Formula  Space group  System  Functional  Remark  Result
PdPtGeSi  Pmn21, #31  -  GGA-PBEsol  -  unit-cell edge length a 3.568 Å; lattice constant b 5.702 Å; lattice parameter c 6.049 Å; mass density 10.86 g cm⁻³; mean NN distance 2.449 Å; shortest Pd–X distance (X in the first shell) 2.481 Å
Sn2Ag3Li3  R3m, #160  +0.5% [1-100] uniaxial strain  r²SCAN  -  electronic density of states near the Fermi level (within about 0.2 eV) 0.245 states/eV per atom; strain energy E_s -0.255 meV atom⁻¹; σ (uniaxial, tension positive) -0.285 GPa
RhNb  Pmma, #51  -  TPSS  doubtful: it includes the strain energy of another functional's geometry  enthalpy of formation -0.4 eV per atom
YScInN3  I4mm  -  GGA-PBE  -  electron effective mass 0.31 m0